Computed values

r2SCAN+rVV10 gives I₆In₂Pb (R3, #146) (remark: doubtful: it includes the strain energy of another functional's geometry) an E_form of -0.85 eV atom⁻¹.
DFT (PBEsol) gives GaMnV (I4mm, #107) an E_form of -0.26 eV atom⁻¹.
MS0 gives As₂BaHfO₈ (P3̄, #147) an E_form of -2.39 eV atom⁻¹.
DFT (r2SCAN) gives BeCd4S4Se (R3m) an E_form of -0.78 eV atom⁻¹.
DFT (PBEsol) predicts that Cd3Au3Ag2 (C2/m) has an E_form of -0.14 eV atom⁻¹.
DFT (PBEsol) gives AlO₄Sr₂ (I4/mmm, #139) an E_form of -2.75 eV atom⁻¹.
MACE-MPA-0 (machine-learned potential) predicts that La₂RuSe (P4/mmm, #123) has an E_form of -0.97 eV atom⁻¹.
MACE-MPA-0 (machine-learned potential) predicts that AgCu₂Ni₉ (C2/m, #12) has an E_form of 0.08 eV atom⁻¹.
DFT (r2SCAN) gives Al₃InP₃Sb (Pmm2, #25) an E_form of -0.51 eV atom⁻¹.
SG4 gives Ag₂SSc₂Se₃ (C2, #5) an E_form of -0.92 eV atom⁻¹.
hybrid DFT (HSE06) gives CMn₈N (Fm3̄m, #225) an E_form of 0.11 eV atom⁻¹.
BLYP predicts that SiTaTi (Cmcm, #63) (remark: doubtful: it includes the strain energy of another functional's geometry) has an E_form of -0.33 eV atom⁻¹.
hybrid DFT (HSE06) predicts that IrKO₆Rb₂ (Fm3̄m, #225) has an E_form of -0.77 eV atom⁻¹.
rMS-RPBEl gives Cs₂HgTe (Fm3̄m, #225) an E_form of -0.79 eV atom⁻¹.
DFT (PBEsol) gives HgInSbSe (R3m, #160) an E_form of -0.16 eV atom⁻¹.
DFT (PBEsol) gives Ni₄OSe₃ (I4̄2m, #121) (remark: doubtful: it relaxed to a cell whose proportions differ from the given one's by over 8%) an E_form of -0.24 eV atom⁻¹.